{"formula": "orthorhombic Pt2RhSb", "sg": "Cmmm, #65", "xc": "r²SCAN", "interband ε2 (3 eV)": 23, "interband ε2 (5 eV)": 10}
{"formula": "cubic La3YO6", "sg": "Ia-3, #206", "xc": "r²SCAN", "mean Bader charge (La) [e]": 2.09, "mean Bader charge (Y) [e]": 2.23, "mean Bader charge (O) [e]": -1.42}